r²SCAN+rVV10 predicts that the etch step (*Si)GeF3 + HF(g) + H2O(g) → *SiH + GeF4(g) + H2O(g) (HF breaking the last Ge-Si back bond, with H2O as the proton's relay; once the site has reacted with 2 HF) on Si0.5Ge0.5(100)-(2×1), with one H on each dimer atom (at the Ge that starts bonded to F at 1.73, F at 1.75, F at 1.75 and Si at 2.39 Å, whose 2.39 Å bond breaks, 1.22 nm² cell) (remark: one random arrangement of the alloy) has a transition-state shift in the cell's outward dipole moment, referenced to the surface before the step of 0.25 e Å, a Hirshfeld partial charge on the reacting silicon in the transition state of 0.01 e, a Hirshfeld partial charge on the reacting germanium in the transition state of 0.51 e, a Hirshfeld partial charge on the reacting fluorine in the transition state of -0.20 e and a Hirshfeld partial charge on the reacting oxygen in the transition state of -0.13 e.
r²SCAN+rVV10 gives the etch step (*Ge)SiH2F → *GeF + SiH2(g) (SiH2 leaving) on Ge(111):H (1 H per top Ge) (1.25 nm² supercell) (remark: other bonds change too; the saddle covers only part of the step) a transition-state shift in the cell's outward dipole moment, referenced to the surface before the step of -0.14 e Å, a Hirshfeld partial charge on the reacting germanium in the transition state of 0.15 e, a Hirshfeld partial charge on the reacting silicon in the transition state of 0.16 e and a Hirshfeld partial charge on the reacting fluorine in the transition state of -0.14 e.
r²SCAN+rVV10 predicts that the etch step (*N)SiF3 + HF(g) + NH3(g) → *NH + NH3(g) + SiF4(g) (HF breaking the last Si-N back bond, with NH3 as the proton's relay; once the site has reacted with 2 HF) on β-Si3N4(0001) with F and NH coverages of 6.0 and 6.0 nm⁻² (1.50 nm² supercell) has a change in perpendicular dipole moment per cell from the starting surface to the end of the step (positive towards the vacuum, any evolved gas removed) of 0.26 e Å.
r²SCAN+rVV10 gives the reaction O-H* + SiCl4 + MeNH2 → O-SiCl3* + MeNH2·HCl (first ligand exchange) on hydroxylated α-cristobalite SiO2(101) (single silanols, 4.9 OH/nm²) (1.63 nm² surface cell) a net change over the step in the simulation cell's out-of-plane dipole (positive outwards, initial surface to final surface, any gas-phase product removed) of 0.09 e Å.
r²SCAN+rVV10 predicts that the etch step (*Si)2(*SiF)SiF + ClF(g) → (*Si)2SiF2 + *SiClF (ClF breaking the Si-Si dimer bond) on F-terminated Si(100)-(2×1) (one F per dimer atom) (1.18 nm² supercell) has a transition-state shift in the cell's outward dipole moment, referenced to the surface before the step of -0.04 e Å, a Hirshfeld partial charge on the reacting fluorine in the transition state of -0.09 e and a Hirshfeld partial charge on the reacting chlorine in the transition state of 0.14 e.